1. BaAg2SiSe2Te2(110) surface in Fmm2, 14.5 Å thick layer: PBEsol+SOC (remark: doubtful: it includes the strain energy of another functional's geometry) γ_surf 0.2 J m-2
2. CuInSn in P42/mmc, (101) surface, 7.3 Å film: r²SCAN+SOC (remark: doubtful: it includes the strain energy of another functional's geometry) γ_surf 0.6 J m-2
3. TiRu3Al2(010) surface in Cmmm, 6.3 Å thick layer: r²SCAN+rVV10 γ_surf 2.6 J m-2
4. HfPd5In4 in P4/mmm, (101) surface, 9.7 Å film: r²SCAN+D3(BJ)-ATM+SOC (remark: doubtful: it includes the strain energy of another functional's geometry) γ_surf 1.6 J m-2
5. AlB2-type TiB2(10-11) surface in P6/mmm, 6.1 Å thick layer: HSE06 (remark: doubtful: it includes the strain energy of another functional's geometry) γ_surf 3.4 J m-2
6. CsMgBi(100) surface in P4/nmm, 12.5 Å thick layer: WC (remark: doubtful: it includes the strain energy of another functional's geometry) γ_surf 0.4 J m-2
7. W3B2(101) surface in P4/mbm, 7.0 Å thick layer: PBEsol γ_surf 3.7 J m-2
8. Pu2Pt2In(100) surface in P4/mbm, 11.3 Å thick layer: r2SCAN (remark: not the ground state; doubtful: it includes the strain energy of another functional's geometry) γ_surf 1.3 J m-2
9. InSbTe2(10-10) surface in R-3m, 7.7 Å thick layer: WC (remark: doubtful: it includes the strain energy of another functional's geometry) γ_surf 0.4 J m-2
10. TiV3(100) surface in P4/nmm, 4.5 Å thick layer: PBEsol γ_surf 2.4 J m-2
11. Sr3Cu4Al2(110) surface in C2/m, 16.0 Å thick layer: HISS (remark: doubtful: it includes the strain energy of another functional's geometry) γ_surf 0.9 J m-2
12. Mg2CuNiGe2(010) surface in Ibam, 6.2 Å thick layer: PBEsol γ_surf 0.9 J m-2
13. RuNi2Cu2 in R-3m, (0001) surface, 10.2 Å film: HSE06 (remark: doubtful: it includes the strain energy of another functional's geometry) γ_surf 1.2 J m-2
14. Ti3TaRu2 in P4/mmm, (110) surface, 8.6 Å film: HSE06 (remark: doubtful: it includes the strain energy of another functional's geometry) γ_surf 2.6 J m-2
15. YbNiAl in P-62m, (10-10) surface, 5.7 Å film: HSEsol (remark: doubtful: it includes the strain energy of another functional's geometry) γ_surf 1.2 J m-2
16. YPo(001) surface in Fm-3m, 9.4 Å thick layer: PET-MAD-S 1.6 (machine-learned potential) γ_surf 0.3 J m-2
17. Ti2CrAg(110) surface in P4/mmm, 8.5 Å thick layer: r2SCAN γ_surf 2.0 J m-2
18. U2RhC2(001) surface in I4/mmm, 6.2 Å thick layer: r2SCAN (remark: doubtful: the cell isn't fully relaxed) γ_surf 2.1 J m-2
19. Pt2B(10-11) surface in P6_3/mmc, 9.8 Å thick layer: optPBE-vdW (remark: doubtful: it includes the strain energy of another functional's geometry) γ_surf 1.2 J m-2
20. Ag8In(100) surface in I4/mmm, 13.0 Å thick layer: r2SCAN γ_surf 1.0 J m-2
21. Li2CN2(100) surface in I4/mmm, 3.7 Å thick layer: LDA (remark: doubtful: it includes the strain energy of another functional's geometry) γ_surf 0.4 J m-2
22. Hf8Sn(100) surface in I4/mmm, 9.5 Å thick layer: r²SCAN+SOC (remark: doubtful: it includes the strain energy of another functional's geometry) γ_surf 2.2 J m-2
23. ZnSiO3(100) surface in Pnma, 9.8 Å thick layer: PBEsol+D3(BJ) (remark: doubtful: it includes the strain energy of another functional's geometry) γ_surf 1.7 J m-2
24. RuSbP(110) surface in Pmn2_1, 10.6 Å thick layer: HSEsol (remark: doubtful: it includes the strain energy of another functional's geometry) γ_surf 1.6 J m-2